First-principles data

crystal & case & theory & remark & equilibrium charge state with E_F = E_VBM of Si0.75Ge0.25 [e] & stable charge q at the Si0.75Ge0.25 conduction-band edge Fermi level position [e] \\
\hline
Zn on Si's site near the interface of pseudomorphic Si0.75Ge0.25 on Si(001) & 2.0 Å into the Si0.75Ge0.25 from interface 1, at a site bonded to 4 Si & TASK & one site in one model; shallow levels aren't counted & -1 & -2 \\